## gaseous PH(tBu), name: (tert-butyl)hydridophosphorus
ωB97X-D3(BJ) results
ZPE correction: 3.545 eV

## reaction Ru(C2H5)Cp(CO)2* → Ru(C2H4)Cp(CO)2* + H* on Ru(10-15)
r2SCAN+rVV10//rev-vdW-DF2 results
remark: this method puts whole depositions too far uphill
surface reaction energy ΔE, each adsorbate in its own cell: -1.81 eV

## the gas-phase reaction BCl2(StBu) → BCl2 + StBu
a collision-limit estimate on ωB97M-V//PBE0-D3(BJ) results
remark: not checked against measurements
log10 k∞ (s⁻¹), upper bound, 200 °C: -28.2
log10 k∞ (s⁻¹), upper bound, 300 °C: -19.9
log10 k∞ (s⁻¹), upper bound, 400 °C: -14.0

## gas-phase reaction HfI4 + cyclo[OSiH2OSiH2] → Hf(OSiH2OSiH2I)I3, second reactant: a molecular model of a siloxane ring of two Si; surface modeled: silica
ωB97X-D3(BJ) results
remark: the new group bends back onto the metal, which a surface may not allow; the bond is only partly broken in the product
reaction entropy change ΔS at 298 K and a pressure of 1 bar: -139.5 J/(mol K)
ΔZPVE from reactants to products: 2.4 kJ mol⁻¹

## amorphous indium gallium oxide (3:1 In:Ga) with one O replaced by N, charge +1, as N bonded to an O, with O bonded to Ga at 1.91 Å, In at 2.53 Å, and N bonded to Ga at 1.93 Å, Ga at 2.08 Å, In at 2.12 Å
DFT-r2SCAN results
remark: a learned potential made the glass
length of the O–N bond: 1.472 angstrom
highest harmonic wavenumber of the defect with the host atoms frozen: 862 cm⁻¹
q_Bader of that O: -0.84 e
q_Bader of that N: -0.85 e

## clean Ir(111), reacted GaMe3 (split into CH3Ga (on Ir) and 2 × CH3 (on Ir)), coverage 0.98 per nm²
r2SCAN on r2SCAN+rVV10 geometries results
remark: other products may be lower
work function after adsorption: 4.79 eV

## aluminum nitride, v_Al-Si_Al pair, in the lowest form on its migration path
DFT-HSE06 results
remark: a rival form or path lies close; not checked against measurements
ΔV_rel (q = -2, EF = EV): 2.1 Å³
Ω_rel for q = -2 with EF at the conduction-band minimum: -11.9 Å³

## Mo in Im-3m, jump of one solute Nb atom into a neighboring Mo vacancy, 2.73 Å jump with fractional vector 0.5, 0.5, 0.5
LAK + a wind-force scattering model results
remark: the same calculation in r2SCAN missed its lab check; its sign is often wrong in transition metals
electron-wind parameter K = ρZ_wind for I ∥ jump vector, counted negative when the wind drives the atom along the electron flow: 76 μΩ-cm

## the gas-phase reaction AlH(N(CH3)2)2 → Al(N(CH3)2)2 + H
r2SCAN-D4//PBE0-D3(BJ) results
remark: not checked against measurements
reaction enthalpy at 298 K: 346.1 kJ mol⁻¹

## hydrogen-covered silicon (001)-2×1 surface with its in-plane lattice parameter changed by −3.0%, reaction H(g) + H* → H2(g) (abstraction by a radical) at a surface Si atom, 2.22 nm² cell
HSE06-D3(BJ)//r2SCAN+rVV10 results
remark: not checked against measurements
reaction energy from separated reactants to separated products: -1.06 eV
ΔE_rxn from the separated reactants to the adsorbed products, prior to desorption: -1.14 eV
desorption energy of the gas-phase product: 0.07 eV

## wurtzite ZnO with uncompensated vacancies on 6.25% of the O sites, stress-free, Zn48O45 cell, lowest unconstrained path found for polarization reversal in 48 formula units
r2SCAN+rVV10 results
remark: not checked against measurements
transition-state energy for polarization switching, relative to the initial polar state: 62.1 meV per formula unit

## gas-phase dissociative ionization e⁻ + EtPO3H2 → PO(OH)2 + C2H5⁺ + 2 e⁻, parent molecule: ethylphosphonic acid
PBE0-D3(BJ)//ωB97X-D3(BJ) results
remark: not checked against measurements
thermodynamic threshold (T = 0 K): 11.89 eV

## reaction Ru(tmm)(CO)* → Ru(tmm)* + CO* on Al-terminated RuAl(100), tmm: trimethylenemethane
harmonic transition-state theory on r2SCAN+rVV10//rev-vdW-DF2 results
remark: the same calculation in rev-vdW-DF2 missed its lab check on barriers
log10 of the forward rate coefficient in s⁻¹ at 200 °C: -3.9
log10 of the forward rate coefficient in s⁻¹ at 300 °C: -1.0
log10 of the forward rate coefficient in s⁻¹ at 400 °C: 1.1
log10 of the reverse rate coefficient in s⁻¹ per surface site at 300 °C, for unit coverages of the reacting species: 11.3

## regular network O atom close to the interface of amorphous HfO₂ on amorphous In₂O₃, 0.7 Å into the amorphous HfO2 from interface 2, total charge +1, reaction: O-H → H on another O, sought towards the channel's middle
HISS + transition-state theory with a kT/h prefactor results
remark: one path at one site in one model; not checked against measurements
log10 kf (kf in s⁻¹, ZPE-corrected) at 125 °C: 3.6
log10 kf (kf in s⁻¹, ZPE-corrected) at 400 °C: 7.7
log10 of the ZPE-corrected reverse rate constant in s⁻¹ at 125 °C: 0.1
log10 of the ZPE-corrected reverse rate constant in s⁻¹ at 400 °C: 5.5

## Si dangling bond bonded to two C atoms and one N atom near the interface between nitrided SiO$_{2}$ and 4H-SiC(11$\bar{2}$0), 0.6 Å into the 4H-SiC from interface 1, total charge 0, reaction: Si• + NH3 → Si-NH2 + H
DFT-HSE06 results
remark: one path at one site in one model; the bonds that change differ from those named; not checked against measurements
EIS relative to neutral DB + NH₃(g): -0.44 eV
apparent reaction barrier measured from the isolated neutral dangling bond and gaseous NH₃: 0.93 eV
energy of the final state with respect to the neutral dangling bond plus free NH₃: 0.68 eV

## TaF₃/ε-TaN(10-11) (N-terminated surface)
optB88-vdW//rev-vdW-DF2 results
remark: the same calculation in rev-vdW-DF2 missed its lab check
adsorption energy (negative values indicate binding): -4.89 eV
E_form (ref. Ta(s), HF(g), H₂(g)): -5.85 eV